Simulation summary

We ran DFT-PBEsol on a single Zr adatom on the Zr(0001) surface and found that its distance to the nearest Zr atom (at its lowest site) is 2.59 Å, its height above the clean surface's outermost atom (at its lowest site) is 1.99 Å and its magnitude of its Hirshfeld spin moment (at its lowest site) is 0.07 μB.